K2PdSi5S12 [P4/mbm]
functional: r²SCAN
bulk modulus B0: 15 GPa

KPd11Ag24 [Cm], dilute K dopant
functional: r²SCAN
remark: with the K on Ag
enthalpy of solution of the dopant: 1.38 eV
enthalpy of solution of the dopant at saturation: 1.53 eV
dopant relaxation volume: 11.2 Å^3
solute-vacancy binding energy: 0.52 eV

Cs2S [I4/mcm]
functional: HSE06
calculated smallest direct band-gap energy Eg,dir: 1.63 eV

Na4AlSe3 [C2/m]
functional: r2SCAN+rVV10
crystal density: 3.00 g cm⁻³
energy above the convex hull of competing phases: 38 meV/atom
crystal binding energy relative to isolated atoms: 3.23 eV atom⁻¹

Ta2FeRu3Al2 [P-4m2]
functional: r²SCAN
crystal density: 11.41 g cm⁻³
energy above the convex hull of competing phases: 23 meV/atom
crystal binding energy relative to isolated atoms: 6.51 eV atom⁻¹

Mg8Cd7Zn16PoTe32 [Cm], spin-paired calculation
functional: HSEsol
calculated bandgap: 1.65 eV

Rb2Os2O9 [C2/m]
functional: r²SCAN
average volume per atom: 17.6 Å3/atom

ScHf2CN2 [P4/nmm]
functional: r²SCAN
crystal density: 10.35 g cm⁻³
energy above the convex hull of competing phases: 13 meV/atom
crystal binding energy relative to isolated atoms: 7.44 eV atom⁻¹
DOS at EF: 0.18 per eV per atom

Ge2SeS [P21/m]
functional: optB86b-vdW
average volume per atom: 22.0 Å3/atom

Pt7ZnGa4 [P4mm]
functional: r²SCAN
net spin moment: 0.00 μ_B/atom

Cs2MgGe [Cmcm], (311) facet
functional: r²SCAN
remark: perhaps lowered by a distortion
E_surf: 0.33 J/m2

InAl2Sb3 [P3m1]
functional: r2SCAN+rVV10
shear modulus: 28 GPa
elastic modulus: 72 GPa